First-principles data

Task: estimate the PBEsol ΔSCF on r²SCAN+rVV10 geometries result for a C atom (bonded to 3 H and C) of intact adsorbed AlH3(NEtMe2) on α-cristobalite SiO2(101) surface with 4.9 single silanol groups per nm² (coverage 0.61 per nm²) (remark: its lab check passed, but had no case like this).
Answer: C 1s core-electron binding energy (CEBE) from the adsorbate-free substrate's vacuum level on a scale anchored to one measured line 290.32 eV

Q: What does HSE06 ΔSCF on r²SCAN+rVV10 geometries give for a C atom (bonded to 2 H, O and C) of intact adsorbed EtOH on bare Ge(100), with buckled dimers (p(2×2)) (coverage 0.78 per nm²) (remark: less sure, as electrons probably drifted into a level that the hole pulls down)?
A: The C 1s core-electron binding energy (CEBE) from the adsorbate-free substrate's vacuum level on a scale anchored to one measured line is 291.82 eV.

Task: estimate the PBEsol ΔSCF on r²SCAN+rVV10 geometries result for a C atom (in C7H6O; bonded to 3 C) of reacted benzaldehyde (inserted into a surface Si-Si bond) on OH/H-terminated Si(100)-(2×1) (one of each per dimer, all OH on the same side of the dimer row) (coverage 0.85 per nm²) (remark: its lab check passed, but had no case like this; other products may be lower).
Answer: C 1s core-electron binding energy (CEBE) from the adsorbate-free substrate's vacuum level on a scale anchored to one measured line 289.17 eV

Task: estimate the r²SCAN ΔSCF on r²SCAN+rVV10 geometries result for a C atom (bonded to 3 H and C, and to Ti of the surface) of intact adsorbed C2H6 on bare C54-TiSi2(001) (coverage 0.64 per nm²) (remark: its lab check passed, but had no case like this; the thin slab distorts; the surface is metastable, as it has a lower form).
Answer: binding energy E_b of the carbon 1s level with respect to the Fermi energy after calibration to one experimental line 285.39 eV

Task: estimate the PBEsol ΔSCF on r²SCAN+rVV10 geometries result for a C atom (bonded to 2 H, N and C; one of 2 alike) of gaseous bis(1-dimethylamino-2-propoxo)nickel (Ni(dmap)2) (isolated molecule) (remark: its lab check passed, but lacked some of these elements).
Answer: C 1s photoelectron peak position on a vacuum-referenced binding-energy scale calibrated with one experimental line 290.87 eV and ΔBE(C 1s) vs. gas-phase CH4 (reference C bonded to 4 H) 0.03 eV

Q: What does HSE06 ΔSCF on r²SCAN+rVV10 geometries give for a C atom (bonded to 2 H, O and C) of intact adsorbed EtOH on bare GaN (10-10) substrate (coverage 1.01 per nm²) (remark: its lab check passed, but had no case like this; at best metastable, as a reacted form is lower)?
A: The C 1s core-electron binding energy (CEBE) from the adsorbate-free substrate's vacuum level on a scale anchored to one measured line is 291.64 eV.

Q: What does PBEsol ΔSCF on r²SCAN+rVV10 geometries give for a C atom (in C2H2F3O2; bonded to H, 2 O and C) of reacted CF3COOH (turned into C2H2F3O2 (with H from the slab, on Si)) on (2×1)-reconstructed Si0.5Ge0.5(100) with each dimer atom capped by a single H (coverage 0.82 per nm²) (remark: one random arrangement of the alloy; other products may be lower)?
A: The C 1s core-electron binding energy (CEBE) from the adsorbate-free substrate's vacuum level on a scale anchored to one measured line is 293.07 eV.

Task: estimate the r²SCAN ΔSCF on r²SCAN+rVV10 geometries result for a C atom (bonded to 3 H and C; one of 2 alike) of intact adsorbed Ru(EtCp)2 on pristine ruthenium (0001) substrate (coverage 0.99 per nm²) (remark: its lab check passed, but had no case like this; at best metastable, as a reacted form is lower).
Answer: binding energy E_b of the carbon 1s level with respect to the Fermi energy after calibration to one experimental line 285.00 eV

Q: What does HSE06 ΔSCF on r²SCAN+rVV10 geometries give for a C atom (in C8H25HfN4; bonded to 3 H and N; C-N 1.47 Å; one of 2 alike) of reacted Hf(NMe2)4 (turned into C8H25HfN4 (with H from the slab, on Hf and O)) on hydroxyl-covered monoclinic HfO2(001) with a bridging OH density of 7.6 × 10¹⁴ cm⁻² (coverage 0.95 per nm²) (remark: its lab check passed, but had no case like this; other products may be lower)?
A: The C 1s core-electron binding energy (CEBE) from the adsorbate-free substrate's vacuum level on a scale anchored to one measured line is 290.07 eV.

Task: estimate the r²SCAN ΔSCF on r²SCAN+rVV10 geometries result for a C atom (bonded to H, 2 C and Zr; one of 5 alike) of intact adsorbed ZrCp(NMe2)3 on bare RuAl (110) substrate (coverage 1.00 per nm²) (remark: its lab check passed, but had no case like this; the hole is probably overscreened in this small cell; a charge-transfer final state, so the main line may lie higher).
Answer: binding energy E_b of the carbon 1s level with respect to the Fermi energy after calibration to one experimental line 284.97 eV

Q: What does HSE06 ΔSCF on r²SCAN+rVV10 geometries give for a C atom (in C2H5Zn; bonded to 3 H and C) of reacted ZnEt2 (split into C2H5Zn (on As) and C2H5 (on Ga)) on bare GaAs (110) substrate (coverage 0.74 per nm²) (remark: its lab check passed, but had no case like this; other products may be lower)?
A: The C 1s core-electron binding energy (CEBE) from the adsorbate-free substrate's vacuum level on a scale anchored to one measured line is 289.31 eV.

Q: What does RPBE ΔSCF on r²SCAN+rVV10 geometries give for a C atom (in C11H13Hf; bonded to 2 C and Hf, and to 2 Mo of the surface) of reacted HfCp2Me2 (split into C11H13Hf (on Mo) and CH3 (on Mo)) on pristine molybdenum (110) substrate (coverage 0.89 per nm²) (remark: its lab check passed, but had no case like this; other products may be lower)?
A: The binding energy E_b of the carbon 1s level with respect to the Fermi energy after calibration to one experimental line is 284.17 eV.

Q: What does PBEsol ΔSCF on r²SCAN+rVV10 geometries give for a C atom (in CH3; bonded to 3 H, and to 3 W of the surface; one of 2 alike) of reacted InMe3 (split into CH3In (on W) and 2 × CH3 (on W)) on pristine tungsten (110) substrate (coverage 0.88 per nm²) (remark: its lab check passed, but had no case like this; other products may be lower)?
A: The binding energy E_b of the carbon 1s level with respect to the Fermi energy after calibration to one experimental line is 284.55 eV.

Q: What does r²SCAN ΔSCF on r²SCAN+rVV10 geometries give for a C atom (in C6H18HfN3; bonded to 3 H and N; C-N 1.48 Å; one of 5 alike) of the adsorbed product of the step Hf(NMe2)4 → Hf(NMe2)3* + NMe2* on bare AlN (10-10) substrate (coverage 1.08 per nm²) (remark: its lab check passed, but had no case like this; the product may have lower forms)?
A: The C 1s core-electron binding energy (CEBE) from the adsorbate-free substrate's vacuum level on a scale anchored to one measured line is 290.85 eV.

Q: What does r²SCAN ΔSCF on r²SCAN+rVV10 geometries give for a C atom (bonded to 2 N, and to Cu of the surface) of intact adsorbed 1,3-dimethylimidazol-2-ylidene on bare Cu(111) (coverage 1.14 per nm²) (remark: its lab check passed, but had no case like this)?
A: The binding energy E_b of the carbon 1s level with respect to the Fermi energy after calibration to one experimental line is 285.74 eV.

Q: What does HSE06 ΔSCF on r²SCAN+rVV10 geometries give for a C atom (bonded to 3 H and O) of intact adsorbed MeOH on clean anatase TiO2(101) (coverage 0.86 per nm²)?
A: The C 1s core-electron binding energy (CEBE) from the adsorbate-free substrate's vacuum level on a scale anchored to one measured line is 292.40 eV.